First-principles data

When the (100) surface of tetragonal TlInTe2 [I4/mcm] (12.6 Å film) is calculated with r²SCAN, the conduction band minimum below the vacuum level is 4.40 eV.

We ran r²SCAN+D4 on the (100) surface of Al5As3P2 [I-4m2] (4.0 Å slab) and found that its ionization energy is 5.91 eV.